CrAl [Fd-3m], -1.5% biaxial strain in the (110) plane by DFT (PBEsol) → net magnetic moment μ 0.0 μB per atom
PbGa2Se2Te2 [Cccm] by SCAN+rVV10 → calculated minimum direct energy gap 1.425 eV
Sc2Cu2Ga [P4/mbm], +2.4% uniaxial strain along [110] by MS0 → calculated electronic band gap 0.0 eV
Fr5BrClI3 [P-1], P1 order with 42% unlike pairs by PET-MAD-S 1.6 (machine-learned potential) → S-wave velocity of the polycrystalline material 0.933 km/s, elastic Debye temperature θ_D 81.41 K
RuAg2Cu3 [P3m1], +2.4% biaxial strain in the (0001) plane, other dimensions held by PBEsol+DMFT → long-time d-shell moment in the paramagnet (maximum over sites) 0.508 μ_B, maximum instantaneous local moment of a d shell 1.610 μ_B, m*/m_band 1.384
Fe2Pt2Pd5 [C2/m], spins ferromagnetic by DFT (PBEsol) → cell volume per atom 14 Å³/atom
Fe2MnPd [Fm-3m] by rVV10 → E_f 0.2 eV per atom
Pt2Al3 [P-3m1], -2% uniaxial strain along [11-20] by HSE12s → calculated electronic band gap 0.0 eV
Sr3LaAg4 [R-3m] by PET-OMAD-S (machine-learned potential) → Voigt–Reuss–Hill shear modulus 16.66 GPa, Hill-averaged Young's modulus 43.32 GPa, elastic stiffness c11 60.20 GPa, elastic stiffness c12 25.78 GPa, elastic stiffness c13 23.49 GPa, elastic stiffness c33 59.28 GPa
NiAg8In5 [Amm2], at 10 GPa by r2SCAN meta-GGA → calculated electronic band gap 0.0 eV
Zr5TaGe4 [P4/m], -1% biaxial strain in the (001) plane by GAM → cell volume per atom 18 Å³/atom
In3Al2Sb2As3 [Imm2] by EV93 → effective mass of electrons 0.05 m0
Ba3Ga3Si2SbO14 [P321] by DFT (PBEsol) → E_f -2.6 eV per atom
ScPd2Cd [Fm-3m] by DFT-LDA → E_f -0.8 eV per atom
Sr2LiO2I [R-3m] by DFT (PBEsol) (remark: without LO-TO splitting) → ω_max(Γ) 790 1/cm
C4H5I3O3 [P-1], at 6 GPa by N12-SX → calculated electronic band gap 2.6 eV